DFT results

LDA gives monoclinic ScAl2B5P8 (space group #8) a harmonic average of the effective mass of holes over crystal directions of 0.339 m_e.
PBE predicts that HfSiGe2O8 (space group P-1) has an average volume per atom of 10.0 Å3/atom.
PBEsol gives Zn4S3Te (space group Cm) (-3% biaxial strain in the (001) plane, other dimensions held) an energy difference ΔE with respect to the unstrained lattice of 21.06 meV per atom and a direction-averaged in-plane stress σ_ip (positive for tension) of -5.376 GPa.
PBE predicts that trigonal In2ScAlO4 (space group #164) has a ΔE_f of -2.23 eV/atom.